First-principles data

Compound & Symmetry & Case & Method & Remark & Surface energy [J/m2] \\
\hline
Na2PtSe2 & Cmc2_1, #36 & (100) facet, 5.6 Å film & r²SCAN & - & 1.03 \\
NaAgC2 & P4/mmm & (110) surface, 15.8 Å film & PBEsol & - & 0.18 \\
Ru2CoAg & P3m1, #156 & (11-20) facet, 8.1 Å film & MACE-MPA-0 (machine-learned potential) & - & 1.80 \\
AgCuSn & F-43m, #216 & (110) facet, 4.3 Å film & PET-MAD-S 1.6 (machine-learned potential) & - & 0.89 \\
Rb2PBr5 & I4mm & (100) surface, 7.7 Å film & r²SCAN & - & 0.09 \\
Rb2PdF3Cl & Amm2 & (110) surface, 5.3 Å film & HSE06 & - & 0.21 \\
Ba2CaS3 & Immm & (100) surface, 8.6 Å film & r²SCAN & - & 0.76 \\
Au3Al2 & R-3m, #166 & (0001) facet, 10.3 Å film & r²SCAN+D4 & - & 1.13 \\
LaPt4CuGa2 & R-3m, #166 & (11-20) facet, 6.4 Å film & PET-OMat-S (machine-learned potential) & - & 1.13 \\
ZrPt4Pd & Cmcm, #63 & (010) facet, 11.9 Å film & PET-OMAD-S (machine-learned potential) & - & 2.29 \\
MgSc2Au4In & R-3m & (11-20) surface, 9.4 Å film & r²SCAN & - & 1.10 \\
InAl2N3 & Imm2, #44 & (010) facet, 14.6 Å film & PET-OMat-S (machine-learned potential) & - & 2.13 \\
scheelite-type ScVO4 & I41/a & (001) surface, 10.5 Å film & r²SCAN & - & 0.70 \\
FePd6Zn5 & C2/m & (100) surface, 13.0 Å film & PBEsol & - & 1.44 \\
TiCu2 & Cmcm, #63 & (010) facet, 11.3 Å film & HSE06 & doubtful: it includes the strain energy of another functional's geometry & 1.86 \\
La4N2O & R-3m, #166 & (11-20) facet, 7.2 Å film & vdW-DF-cx & doubtful: it includes the strain energy of another functional's geometry & 1.34 \\
LaNiCu2 & R3m, #160 & (11-20) facet, 4.1 Å film & vdW-DF3-opt1 & doubtful: it includes the strain energy of another functional's geometry & 1.49 \\
Sc3Hf2ZrN6 & C2/m, #12 & (010) facet, 14.3 Å film & HSEsol & doubtful: it includes the strain energy of another functional's geometry & 3.33 \\
HfNiSi2 & P4/nmm & (100) surface, 7.3 Å film & PBEsol & - & 2.14 \\
CaPtP & P-6m2, #187 & (11-20) facet, 22.1 Å film & HISS & doubtful: it includes the strain energy of another functional's geometry & 1.22 \\
RbSb & P21/c & (010) surface, 17.9 Å film & HSE06 & doubtful: it includes the strain energy of another functional's geometry & 0.36 \\
Sc2Pd4ZnIn & R-3m, #166 & (10-10) facet, 3.9 Å film & HSE06 & doubtful: it includes the strain energy of another functional's geometry & 1.40 \\
rhombohedral BaBiO3 & - & (10-10) facet, 3.6 Å film & r²SCAN+SOC & doubtful: it includes the strain energy of another functional's geometry & 0.67 \\
VRuNiGa & I-4m2, #119 & (100) facet, 5.7 Å film & r²SCAN+rVV10 & - & 2.86 \\
Ag3Cu & P4/nmm & (100) surface, 4.3 Å film & r²SCAN+SOC & doubtful: it includes the strain energy of another functional's geometry & 1.20 \\
Hf5Ru4In & P4/mmm, #123 & (110) facet, 9.0 Å film & SCAN+rVV10 & doubtful: it includes the strain energy of another functional's geometry & 2.40 \\
Al2B3P4As & R3m, #160 & (11-20) facet, 5.2 Å film & PBEsol & - & 1.01 \\
Ni2ZrGe2 & P4/nmm, #129 & (100) facet, 3.8 Å film & LDA & doubtful: it includes the strain energy of another functional's geometry & 1.65 \\
Ga3As2Sb & Cmc2_1, #36 & (110) facet, 12.1 Å film & SCAN+rVV10 & doubtful: it includes the strain energy of another functional's geometry & 0.64 \\
half-Heusler ErNiSb & F-43m & (110) surface, 8.8 Å film & PET-OMat-S (machine-learned potential) & - & 1.23 \\
PtSi & I4/mcm, #140 & (100) facet, 8.2 Å film & r²SCAN & - & 1.29 \\
Cs2BiF6 & Fm-3m & (111) surface, 21.5 Å film & HSEsol & doubtful: it includes the strain energy of another functional's geometry & 0.04 \\